Q: What does r2SCAN give for a periodically ordered alloy containing 1 Mn_Ru per 16 Ru lattice sites in ruthenium (P63/mmc, #194) (neutral Ru15Mn cell of symmetry P-6m2, in tension along [0001], other stresses relaxed)?
A: The strain energy at 1% tensile strain is 2.1 meV atom⁻¹, the strain energy at 2.5% tensile strain is 13.0 meV atom⁻¹, the strain energy at 5% tensile strain is 50.1 meV atom⁻¹, the strain energy at 7.5% tensile strain is 106.7 meV atom⁻¹, the strain energy at 8.8% tensile strain is 140.1 meV atom⁻¹ and the strain energy at 10% tensile strain is 175.2 meV atom⁻¹.

Task: estimate the r2SCAN result for a periodically ordered alloy containing 1 C_Al per 8 Al lattice sites in aluminum nitride (P63mc, #186) (wurtzite structure, neutral Al7CN8 cell of symmetry Cm, in tension along [0001], other stresses relaxed) (remark: the cell distorts with no load, and only one orientation of that was followed).
Answer: strain energy at 12.8% tensile strain 153.0 meV atom⁻¹, strain energy at 13.1% tensile strain 158.7 meV atom⁻¹, strain energy at 13.4% tensile strain 164.7 meV atom⁻¹ and strain energy at 13.8% tensile strain 170.6 meV atom⁻¹

Task: estimate the r2SCAN result for silicon nitride (P31c, #159) (α-Si3N4-type structure, in tension along [2-1-10], other stresses relaxed).
Answer: strain energy at 1% tensile strain 1.2 meV atom⁻¹, strain energy at 2.5% tensile strain 7.4 meV atom⁻¹, strain energy at 5% tensile strain 29.0 meV atom⁻¹, strain energy at 7.5% tensile strain 64.1 meV atom⁻¹, strain energy at 10% tensile strain 111.6 meV atom⁻¹ and strain energy at 12.5% tensile strain 170.1 meV atom⁻¹

Q: What does r2SCAN give for ZrSi2 (Cmcm) (C49 structure, axes c < a < b, in shear on (010) along [001], other stresses relaxed)?
A: The elastic strain energy per atom at a shear strain of 17.5% is 162.3 meV atom⁻¹, the elastic strain energy per atom at a shear strain of 19.2% is 189.3 meV atom⁻¹ and the elastic strain energy per atom at a shear strain of 21% is 214.8 meV atom⁻¹.

Q: What does r2SCAN give for scandium trialuminide (Pm-3m, #221) (L12 structure, in biaxial tension in (110), equal strains in the plane, free along its normal)?
A: The E_strain at 12% biaxial strain is 248.2 meV atom⁻¹.

Q: What does r2SCAN give for titanium dioxide (I41/amd, #141) (anatase structure, in shear on (010) along [100], other stresses relaxed)?
A: The elastic strain energy per atom at a shear strain of 1.4% is 0.5 meV atom⁻¹, the elastic strain energy per atom at a shear strain of 3.5% is 2.9 meV atom⁻¹, the elastic strain energy per atom at a shear strain of 7% is 11.4 meV atom⁻¹, the elastic strain energy per atom at a shear strain of 10.5% is 25.7 meV atom⁻¹ and the elastic strain energy per atom at a shear strain of 14% is 45.8 meV atom⁻¹.

Q: What does r2SCAN give for In2O3 (Ia-3) (bixbyite-type structure, in shear on (011) along [11-1], other stresses relaxed)?
A: The elastic strain energy per atom at a shear strain of 1.4% is 0.5 meV atom⁻¹, the elastic strain energy per atom at a shear strain of 3.5% is 3.2 meV atom⁻¹, the elastic strain energy per atom at a shear strain of 7% is 12.8 meV atom⁻¹, the elastic strain energy per atom at a shear strain of 10.5% is 28.5 meV atom⁻¹, the elastic strain energy per atom at a shear strain of 14% is 50.1 meV atom⁻¹ and the elastic strain energy per atom at a shear strain of 17.5% is 77.3 meV atom⁻¹.

Q: What does r2SCAN give for nickel germanide (Pnma, #62) (MnP-type structure, axes b < a < c, in tension along [100], other stresses relaxed)?
A: The strain energy at 1% tensile strain is 0.6 meV atom⁻¹, the strain energy at 2.5% tensile strain is 3.2 meV atom⁻¹, the strain energy at 5% tensile strain is 10.4 meV atom⁻¹, the strain energy at 7.5% tensile strain is 21.8 meV atom⁻¹, the strain energy at 10% tensile strain is 36.1 meV atom⁻¹ and the strain energy at 12.5% tensile strain is 52.9 meV atom⁻¹.

Task: estimate the r2SCAN result for potassium tantalate (Pm-3m, #221) (cubic perovskite structure, in tension along [111], other stresses relaxed) (remark: run without spin, though a magnetic state lies lower at the highest stress; past the first instability in r2SCAN).
Answer: strain energy at 15% tensile strain 216.2 meV atom⁻¹, strain energy at 17.5% tensile strain 288.5 meV atom⁻¹, strain energy at 20% tensile strain 369.3 meV atom⁻¹, strain energy at 22.5% tensile strain 458.2 meV atom⁻¹, strain energy at 25% tensile strain 554.3 meV atom⁻¹ and strain energy at 27.5% tensile strain 657.3 meV atom⁻¹

Q: What does r2SCAN give for magnesium fluoride (P42/mnm, #136) (rutile-type structure, in tension along [001], other stresses relaxed) (remark: past the first instability in r2SCAN)?
A: The strain energy at 20% tensile strain is 164.5 meV atom⁻¹, the strain energy at 22.5% tensile strain is 198.5 meV atom⁻¹, the strain energy at 25% tensile strain is 233.7 meV atom⁻¹, the strain energy at 27.5% tensile strain is 269.6 meV atom⁻¹, the strain energy at 30% tensile strain is 305.8 meV atom⁻¹ and the strain energy at 32.5% tensile strain is 342.0 meV atom⁻¹.

Task: estimate the r2SCAN result for zinc telluride (F-43m, #216) (in tension along [110], other stresses relaxed).
Answer: strain energy at 30% tensile strain 271.0 meV atom⁻¹ and strain energy at 32.5% tensile strain 298.3 meV atom⁻¹

Q: What does r2SCAN give for a periodically ordered alloy containing 1 B_N per 8 N lattice sites in titanium nitride (Fm-3m, #225) (neutral Ti8N7B cell of symmetry Fm-3m, in tension along [100], other stresses relaxed)?
A: The strain energy at 1% tensile strain is 1.6 meV atom⁻¹, the strain energy at 2.5% tensile strain is 9.0 meV atom⁻¹, the strain energy at 5% tensile strain is 32.6 meV atom⁻¹, the strain energy at 7.5% tensile strain is 66.4 meV atom⁻¹, the strain energy at 10% tensile strain is 106.7 meV atom⁻¹ and the strain energy at 12.5% tensile strain is 150.4 meV atom⁻¹.

Task: estimate the r2SCAN result for sodium chloride (Fm-3m, #225) (in shear on (110) along [1-10], other stresses relaxed) (remark: past the first instability in r2SCAN).
Answer: elastic strain energy per atom at a shear strain of 20.1% 53.1 meV atom⁻¹, elastic strain energy per atom at a shear strain of 21% 56.7 meV atom⁻¹, elastic strain energy per atom at a shear strain of 22.4% 62.7 meV atom⁻¹, elastic strain energy per atom at a shear strain of 24.5% 71.1 meV atom⁻¹ and elastic strain energy per atom at a shear strain of 28% 85.4 meV atom⁻¹

Task: estimate the r2SCAN result for cadmium telluride (F-43m, #216) (in shear on (110) along [1-10], other stresses relaxed).
Answer: elastic strain energy per atom at a shear strain of 1.4% 0.2 meV atom⁻¹, elastic strain energy per atom at a shear strain of 3.5% 1.1 meV atom⁻¹, elastic strain energy per atom at a shear strain of 7% 4.5 meV atom⁻¹, elastic strain energy per atom at a shear strain of 10.5% 10.1 meV atom⁻¹, elastic strain energy per atom at a shear strain of 14% 17.7 meV atom⁻¹ and elastic strain energy per atom at a shear strain of 17.5% 27.2 meV atom⁻¹

Task: estimate the r2SCAN result for tungsten carbide (P-6m2, #187) (WC-type structure, in shear on (10-10) along [0001], other stresses relaxed).
Answer: elastic strain energy per atom at a shear strain of 15.1% 205.8 meV atom⁻¹ and elastic strain energy per atom at a shear strain of 17.5% 256.8 meV atom⁻¹

Q: What does r2SCAN give for aluminum arsenide (F-43m, #216) (in compression along [111], other stresses relaxed)?
A: The elastic strain energy per atom under a compressive strain of 12% is 149.7 meV atom⁻¹, the elastic strain energy per atom under a compressive strain of 14% is 204.2 meV atom⁻¹, the elastic strain energy per atom under a compressive strain of 16% is 266.8 meV atom⁻¹ and the elastic strain energy per atom under a compressive strain of 18% is 337.0 meV atom⁻¹.